DFT results

We ran HISS on a regular Ge-Si bond adjacent to the SiO₂/Ge(001) interface (0.2 Å into the amorphous SiO2 from interface 2, at a site bonded to 2 Ge + 1 O + 1 Si, Fermi level at the VBM of Ge) (remark: one site in one model; a lower state of another sort isn't counted; not checked against measurements) and found that its formation energy from the neutral site as built (charge 0) is 0.00 eV.